1. the reaction SiHCl3* → SiHCl2* + Cl* on Si-terminated tetragonal WSi2(112) precovered with 4.8 CH3 per nm², 1.24 nm² cell: optB88-vdW//rev-vdW-DF2 (remark: the same calculation in rev-vdW-DF2 missed its lab check on clean surfaces' barriers; the surface itself rearranges; the layer rearranges into a higher form than its reference, and a lower one may exist; the barrier may be too high, as the path starts above the reactants' lowest state) activation barrier for the back reaction starting from separately adsorbed products 1.36 eV
2. elementary step CH<sub>3</sub>CH<sub>2</sub>I* → CH<sub>2</sub>CH<sub>2</sub>I* + H* on PF<sub>3</sub>-covered Ru(0001) with 2.9 preadsorbed PF<sub>3</sub> per nm², supercell area of 1.02 nm²: RPBE//rev-vdW-DF2 (remark: an adsorbed state may be short-lived) activation barrier for the back reaction starting from separately adsorbed products 0.75 eV
3. the reaction SiH2Cl2* → SiH2Cl* + Cl* on Co/Si-terminated CoSi(100) precovered with 0.6 iPr-dad per nm², 1.56 nm² cell, iPr-dad: 1,4-diisopropyl-1,4-diazabutadiene: rev-vdW-DF2 (remark: this method missed its lab check on clean surfaces' barriers; the barrier may be far too high, as the path may not begin at the reactant's lowest pose) activation barrier for the back reaction starting from separately adsorbed products 0.73 eV, apparent activation energy relative to the gas-phase reactant -1.45 eV
4. the reaction SiH2I2* → SiH2I* + I* on Si-terminated tetragonal MoSi2(112) precovered with 1.8 C6H6 per nm², 1.65 nm² cell: RPBE//rev-vdW-DF2 (remark: an adsorbed state may be short-lived) activation barrier for the back reaction starting from separately adsorbed products 1.25 eV
5. the reaction Si2H6* → 2 SiH3* on Si-terminated PtSi(011) (axes b < a < c) precovered with 3.8 CH2CHCH2 per nm², 1.58 nm² cell: RPBE//rev-vdW-DF2 (remark: the barrier may be too high, as the path starts above the reactants' lowest state) activation barrier for the back reaction starting from separately adsorbed products 2.39 eV, apparent activation energy relative to the gas-phase reactant 2.00 eV, transition-state energy relative to that on the clean surface, both referenced to the gas phase 1.05 eV
6. the reaction CH3OH* → CH3O* + H* on Mo(110) precovered with 8.9 Cl per nm², 1.12 nm² cell: rev-vdW-DF2 (remark: this method missed its lab check on clean surfaces' barriers; the layer rearranges into a higher form than its reference, and a lower one may exist) activation barrier for the back reaction starting from separately adsorbed products 1.51 eV